Calculated properties

Compound  Symmetry  Functional  Remark  Result
tetragonal Nb<sub>4</sub>N<sub>5</sub>  No. 87  r²SCAN+rVV10  metallic, and in good metals electrons carry most of the heat  κ<sub>e</sub> at 300 K (Wiedemann–Franz, r2SCAN) 6.70 W/m-K; Debye sound velocity 5.38 km s⁻¹; highest acoustic velocity v<sub>max</sub> over all propagation directions 9.78 km s⁻¹; minimum acoustic velocity v<sub>min</sub> over all propagation directions 4.30 km s⁻¹; polycrystalline acoustic impedance 62.0 MRayl; κ<sub>min</sub> (Cahill, 300 K) 1.47 W/m-K
ScAu2  I4/mmm  r²SCAN+rVV10  metallic, and in good metals electrons carry most of the heat  κ<sub>e</sub> at 300 K (Wiedemann–Franz, r2SCAN) 73.00 W/m-K; Debye sound velocity 2.22 km s⁻¹; highest acoustic velocity v<sub>max</sub> over all propagation directions 4.36 km s⁻¹; minimum acoustic velocity v<sub>min</sub> over all propagation directions 1.26 km s⁻¹; polycrystalline acoustic impedance 53.5 MRayl; κ<sub>min</sub> (Cahill, 300 K) 0.61 W/m-K
TaMoN  P4/nmm  r²SCAN+rVV10  metallic, and in good metals electrons carry most of the heat  electron thermal conductivity at 300 K via the Wiedemann–Franz relation (PBEsol including spin–orbit interaction) 63.00 W/m-K; Debye sound velocity 4.17 km s⁻¹; highest acoustic velocity v<sub>max</sub> over all propagation directions 7.13 km s⁻¹; minimum acoustic velocity v<sub>min</sub> over all propagation directions 3.39 km s⁻¹; polycrystalline acoustic impedance 87.1 MRayl; κ<sub>min</sub> (Cahill, 300 K) 1.22 W/m-K
tetragonal Ru<sub>2</sub>LiB<sub>2</sub>  No. 127  r2SCAN  metallic, and in good metals electrons carry most of the heat  κ<sub>e</sub> (Wiedemann–Franz, 300 K) 20.00 W/m-K; Debye sound velocity 4.62 km s⁻¹; highest acoustic velocity v<sub>max</sub> over all propagation directions 8.57 km s⁻¹; minimum acoustic velocity v<sub>min</sub> over all propagation directions 3.29 km s⁻¹; polycrystalline acoustic impedance 59.2 MRayl; κ<sub>min</sub> (Cahill, 300 K) 1.48 W/m-K
rhombohedral Sc<sub>2</sub>SiTe  No. 166  r²SCAN+rVV10  metallic, and in good metals electrons carry most of the heat  κ<sub>e</sub> at 300 K (Wiedemann–Franz, r2SCAN) 34.00 W/m-K; Debye sound velocity 3.49 km s⁻¹; highest acoustic velocity v<sub>max</sub> over all propagation directions 6.13 km s⁻¹; minimum acoustic velocity v<sub>min</sub> over all propagation directions 2.71 km s⁻¹; polycrystalline acoustic impedance 24.4 MRayl; κ<sub>min</sub> (Cahill, 300 K) 0.74 W/m-K
orthorhombic ScO (scandium monoxide)  No. 59  r2SCAN  metallic, and in good metals electrons carry most of the heat  κ<sub>e</sub> (Wiedemann–Franz, 300 K) 18.00 W/m-K; Debye sound velocity 4.56 km s⁻¹; highest acoustic velocity v<sub>max</sub> over all propagation directions 8.34 km s⁻¹; minimum acoustic velocity v<sub>min</sub> over all propagation directions 3.35 km s⁻¹; polycrystalline acoustic impedance 27.4 MRayl; κ<sub>min</sub> (Cahill, 300 K) 1.19 W/m-K
tetragonal ordered Hf<sub>0.5</sub>Ti<sub>0.5</sub>N  No. 123  r2SCAN  metallic, and in good metals electrons carry most of the heat  κ<sub>e</sub> (Wiedemann–Franz, 300 K) 31.00 W/m-K; Debye sound velocity 4.73 km s⁻¹; highest acoustic velocity v<sub>max</sub> over all propagation directions 7.94 km s⁻¹; minimum acoustic velocity v<sub>min</sub> over all propagation directions 3.85 km s⁻¹; polycrystalline acoustic impedance 72.5 MRayl; κ<sub>min</sub> (Cahill, 300 K) 1.41 W/m-K